formula & symmetry & system & method & remark & γ$_{surf}$ [J m⁻²] \\
\hline
Ag3PS4 & Pmn21 & (100) surface, 7.5 Å film & LAK & doubtful: it includes the strain energy of another functional's geometry & 0.33 \\
CaGa$_{3}$Si(100) surface & I4mm, no. 107 & film 4.5 angstroms in thickness & PET-OMat-S (machine-learned potential) & - & 0.53 \\
Hg$_{3}$S$_{2}$Te(11$\bar{2}$0) surface & P3m1, no. 156 & film 6.4 angstroms in thickness & PET-OMAD-S+D3(BJ) (machine-learned potential) & - & 0.40 \\
Ir$_{2}$Si$_{2}$TaZr(100) surface & Pmn2$_{1}$, no. 31 & film 5.8 angstroms in thickness & PBEsol & - & 2.91 \\
AlAs$_{5}$Ga$_{2}$In$_{2}$(010) surface & Cm, no. 8 & film 4.1 angstroms in thickness & LDA & - & 0.62 \\
Cu2TlTe2 & I4/mmm & (100) surface, 7.8 Å film & PBEsol & - & 0.37 \\
Al$_{2}$Ga$_{3}$P$_{5}$(11$\bar{2}$0) surface & R3m, no. 160 & film 5.8 angstroms in thickness & PBE & - & 0.86 \\
FeB-type MnB & Pnma & (001) surface, 4.1 Å film & MACE-MPA-0 (machine-learned potential) & - & 2.95 \\
FeB-type LaSi & Pnma & (001) surface, 11.9 Å film & SevenNet-l3i5 (machine-learned potential) & - & 0.79 \\
MoTi(100) surface & Cmmm, no. 65 & film 11.1 angstroms in thickness & PBE & - & 2.46 \\
marcasite-type NiSb$_{2}$(010) surface & - & film 12.7 angstroms in thickness & LDA & - & 1.06 \\
Ti2N2O & Cc & (010) surface, 10.3 Å film & MACE-MPA-0 (machine-learned potential) & - & 1.30 \\